Calculated properties

Formula & Space group & System & Functional & Remark & Result \\
\hline
GaAl3P4 & P-43m & Pt on Ga's site, an ordered alloy & r2SCAN & - & Bader charge of the Pt atom in charge state +2 -0.23 e; Bader charge of the Pt atom in charge state -2 -0.40 e \\
B_Ru in a-Ru$_{46}$W$_{28}$N$_{26}$ & - & mean over sites & PBEsol on r²SCAN geometries & not checked against measurements; a learned potential made the glass; only 2 sites gave a value & substitution energy with bulk B and bulk Ru as reference states 0.01 eV \\
the reaction Al(CH3CH(CH2)CH3)3* → Al(CH3CH(CH2)CH3)2* + CH3CH(CH2)CH3* on Al/Ni-terminated NiAl(110) precovered with 1.2 acac per nm² & - & 1.64 nm² cell, acac: acetylacetonate & rev-vdW-DF2 & this method missed its lab check on clean surfaces' barriers; the saddle has no imaginary mode on a rigid slab; the clean surface's value is doubtful & transition-state energy relative to that on the clean surface, both referenced to the gas phase 0.08 eV \\
amorphous Ga-Zn-O with Ga:Zn = 1:5 & - & O atom (bonded to 1 Ga and 2 Zn; 3.78 Å from the defect) at interstitial H (charge -1; as H on metal; nearest metals Zn at 1.6 Å, Zn at 1.7 Å, Zn at 2.7 Å, Zn at 2.9 Å and Zn at 3.0 Å) & r2SCAN & such values missed their lab check; a learned potential made the glass; usually not the lowest form at this charge; includes a lasting rearrangement of the glass & C_Q(¹⁷O) 5.35 MHz; asymmetry η$_Q$ of the quadrupole coupling tensor 0.62 \\
GaN & - & lithium on the gallium site adjacent to iron on the gallium site, charge 0, spin 5/2, about C1 symmetry, nucleus: Ga with 4 N at 1.93 to 1.96 Å, 3.2 Å from the atom with the most spin & DD-PBE0 on HSE06 geometries & the ground state is unsure; may be spin-contaminated; the isotropic part lacks core polarization & ⁶⁹Ga isotropic hyperfine coupling 17.5 MHz; dipolar hyperfine coupling T(⁶⁹Ga) (A∥ = A$_{iso}$ + 2T) 1.92 MHz \\
clean (10$\bar{1}$0) surface of wurtzite ZnO & - & surface Zn atom (bonded to 2 O, and to 2 F of the adsorbate; level with the adsorbate-free surface's top heavy atom) beside the adsorbed product of the step WF5* → WF4* + F* (earlier: WF6 dissociates at its bond to F), coverage 0.75 per nm² & HSE06 ΔSCF on r²SCAN+rVV10 geometries & its lab check passed, but had no case like this; the product may have lower forms & Zn 2p3/2 binding energy shift relative to the substrate peak 0.94 eV \\
4H-SiC(000-1), with one H on each top C atom, after adsorbing 12.2 O per nm² & - & removal of one surface atom as Si(g), 0.98 nm² cell & r²SCAN+rVV10 & not checked against measurements; a rebuilt layer, which a real surface needn't reach; an upper bound; on the hexagonally stacked one of this polytype's two terraces & lowest-energy removal cost among the sites examined, any ligands taken off the surface 12.98 eV \\
α-cristobalite SiO$_2$(101) at a hydroxyl coverage of 4.9 nm⁻² (one OH per silanol Si) & - & reaction Ga-O-H* + LaCp3 → Ga-O-La(C5H5)2* + CpH (next cycle's ligand exchange; following O-H* + GaMe3 → O-GaMe2* + CH4 and then O-GaMe2* + H2O → O-GaMe(OH)* + CH4 and then O-GaMe(OH)* + H2O → O-Ga(OH)2* + CH4; the grafted Ga is bonded to one O and one OH of the surface), 1.63 nm² cell & RPBE//r²SCAN+rVV10 & r2SCAN+rVV10 missed its lab check on barriers; the reference surface relaxed to a lower form; the starting fragment isn't quite the equation's & transition-state energy above the adsorbed reactants 0.67 eV; E(TS) − E(separated reactants) 0.58 eV; reverse activation barrier E$_a$,r with respect to the adsorbed products 0.73 eV; effective barrier with desorption included (largest climb from any state to a later one along the reaction path) 0.67 eV \\
transition state of the gas-phase protolysis MoO2(acac)2 + CH3CH(CH3)OH → MoO2(CH3CH(CH3)O)(acac) + Hacac & - & singlet path; Hacac: acetylacetone (enol), acac: acetylacetonate & ωB97X-D3(BJ) & - & magnitude of the imaginary wavenumber 724 cm⁻¹; Hirshfeld partial charge summed over the first reactant's atoms -0.07 e \\
N on O's site with added H near the interface of amorphous Al2O3 on amorphous InGaZnO4 & - & 2.5 Å into the amorphous InGaZnO4 from interface 1 & TASK & one site in one model; the passivant doesn't stay bonded at the defect; includes a wider rearrangement of the stack; an unsure charge correction; the same calculation in HSE06 missed its lab check & +6/0 CTL referenced to the VBM of amorphous InGaZnO$_4$ 1.01 eV \\
amorphous In-Ga-Zn oxide (In:Ga:Zn = 1:1:2) & - & O atom (bonded to 1 In, 1 Ga and 1 Zn; 2.98 Å from the defect) at interstitial H (charge -1; as H on metal; nearest metals Zn at 1.7 Å, In at 2.0 Å, In at 2.8 Å, Zn at 3.1 Å and Ga at 3.4 Å) & HSE06 on r²SCAN geometries & such values missed their lab check; a learned potential made the glass; usually not the lowest form at this charge & C_Q(¹⁷O) 5.65 MHz \\
N_O with added H near the a-HfO$_2$/a-In$_3$GaZn$_2$O$_8$ interface & - & 6.4 Å into the amorphous In3GaZn2O8 from interface 1 & HISS & one site in one model; the passivant doesn't stay bonded at the defect; includes a wider rearrangement of the stack; its depth differs with its charge; the same calculation in HSE06 missed its lab check & +6/+4 CTL referenced to the VBM of amorphous In$_3$GaZn$_2$O$_8$ 1.06 eV \\
amorphous In-Ga-Zn-O (In:Ga:Zn = 4:1:1) & - & O atom (bonded to 4 In; 2.90 Å from the defect) at interstitial H (charge -1; as a hydroxyl; nearest metals Ga at 2.5 Å, Ga at 2.5 Å, In at 2.6 Å, In at 2.7 Å and In at 2.8 Å) & LAK on r²SCAN geometries & such values missed their lab check; a learned potential made the glass; the structure isn't a minimum in HSE06; metals trap two of the electrons, and in HSE06 such forms are almost never as stable as charge +1 & C_Q(¹⁷O) 1.38 MHz \\
beta-Ga$_2$O$_3$ & C2/m & gallium vacancy adjacent to silicon on the gallium site, charge -2, at a 4-fold site of Ga, Ci but nearly C2h symmetry, atom: the defect's Si, with 6 O as neighbours & PBEsol at r²SCAN's lattice & - & largest wavenumber from the one-atom partial Hessian (rest of the lattice frozen) 605 cm⁻¹ \\
V_O near an interface of ZrO$_2$/SiO$_2$/Si(001) & - & 4.7 Å into the amorphous ZrO2 from interface 3, the second interface of SiO2 with ZrO2, at a site bonded to 3 Zr & HSE06 & one site in one model; a metastable level; this method missed its lab check & (+1/0) charge transition level above the Si VBM 0.52 eV; CTL (+1/0) depth below the Si CBM 0.61 eV; +1/0 CTL referenced to the VBM of amorphous ZrO$_2$ 3.74 eV; (+1/0) charge transition level below the CBM of amorphous ZrO$_2$ 1.33 eV; +1/0 CTL referenced to the VBM of amorphous SiO$_2$ 4.37 eV; (+1/0) charge transition level below the CBM of amorphous SiO$_2$ 3.11 eV \\
InGaZnO4 & P2/m & Li on Zn's site next to W on In's site, Ga and Zn ordered in rows, charge +1, spin 1/2, on the In site with 6 O at a mean 2.19 Å, about C1 symmetry, nucleus: W with 6 O at 1.85 to 2.08 Å, part of the defect and with the most spin & PBEsol on HSE06 geometries & transition-metal guests' couplings missed their lab check; sensitive to the k-mesh; the orbital term is left out, and may be large; the isotropic part lacks core polarization & b(¹⁸³W) (hyperfine tensor with A∥ = a + 2b) -29.6 MHz \\
surface reaction CHCCHCHCCH$_2$C_ads → CHCCHCHC_ads + CH$_2$C_ads over Ir(100) & - & - & rev-vdW-DF2 & this method missed its lab check & activation energy from the adsorbed reactant 1.16 eV \\
Ti(N(CH$_3$)$_2$)4/SiH$_2$I$_2$ thermal ALD of TiSi on the Si-terminated TiSi(210) surface (axes b < c < a) & - & doses: 10 Pa for 2 s then 100 Pa for 10 s, with 5 s purges & a mean-field microkinetic model on rev-vdW-DF2 (worse than guessing on published processes) & this model missed its lab check; growth from the precursor alone may be false; the model has no sink for the precursor's carbon, so any that stays limits growth; some by-products' volatility is assumed; saturation is unsure, as dense layers rebuild the surface; by-products leave only because the model's crowding weakens their binding; unlimited, CVD-like growth from an endless supply of gas, off the film's composition, with solid C favoured & net number of Si atoms deposited per unit area per cycle at 200 °C 0.38 atoms/nm²; net number of Ti atoms deposited per unit area per cycle at 200 °C 0.19 atoms/nm² \\
the first transition state in the aqueous cleavage of the Si-Si bond of Si(OH)-Si at a corner of a ten-atom cage cut from silicon and capped with H, as on a (111) face (a cluster model of silicon) by HF with H3O⁺ & - & 3 further explicit waters, etchant at 1 mol/L, its parts already together, associative path; at this point: Si-F forms and H transfer & ωB97M-V/SMD//B3LYP-D4 & - & Si-Si Wiberg bond order (bond to the leaving group) 0.96; IAO charge on the central Si atom 0.57 e; IAO charge q(Si) of the leaving atom 0.22 e; Wiberg bond index (WBI) for the incipient Si–F bond 0.17 \\
bare Mo(110) & - & band of the symmetric Mo-F stretch of F bonded to three Mo (one mode per cell) at the reacting site before the step F* + SiF3* → SiF4 (earlier: SiF4 dissociates at its bond to F), 1.1 nm² cell & PBEsol & such values missed their lab check in r2SCAN+rVV10 & harmonic normal-mode frequency 408 cm⁻¹ \\
amorphous In-Ga-Zn oxide (In:Ga:Zn = 10:1:1) & - & In atom (bonded to 6 O and 1 H; to 6 O without the defect; 1.96 Å from the defect) at interstitial H (charge -1; as H on metal; nearest metals In at 1.7 Å, In at 2.0 Å, In at 3.1 Å, In at 3.5 Å and Ga at 3.7 Å) & r2SCAN & not checked against measurements; a learned potential made the glass; usually not the lowest form at this charge; without the cell's charged background, about 0.2 eV higher per unit of positive charge; with the core hole its sign may differ & In 1s XPS binding energy shift (initial-state approximation) referenced to the mean of all In sites in the defect-free film -0.43 eV; initial-state contribution to the In 1s binding energy shift, referenced to the same atom with no defect present -0.08 eV \\
rutile MgF2 & P42/mnm & Bi on Mg's site & HSE06 & spin-orbit coupling matters here, and is left out; a charge may not be stable; the carriers may be the host's own; the host's gap may be too narrow & charge-state transition level (3+/2+) referenced to the VBM 0.06 eV; charge-state transition level (3+/2+) under the CBM 9.41 eV \\
anatase TiO$_2$ & I4$_1$/amd & nitrogen on the oxygen site, net spin 1 μB at charge 0 and 0 μB at charge -1 & DD-r²SCAN + one-dimensional multiphonon theory with HSE06 coupling & one charge is never the lowest (negative U); other routes probably dominate; depends on where the coupling is taken; such values missed their lab check badly, and real capture can be far faster & direct nonradiative multiphonon electron capture cross section at T = 300 K, initial charge state 0 1.7e-19 cm² \\
RhAl(110)/FE-HfO$_2$(001) (Pca2_1)/RhAl(110) junction at zero bias (short circuit) & - & 8 cation planes thick, CsCl-type RhAl strained to fit the film, abrupt single-domain model, polarization counted from cubic fluorite & r²SCAN+rVV10 & not checked against measurements & E$_⊥$ in the film (normal to the film plane, negative if opposing P) 3.7 MV/cm \\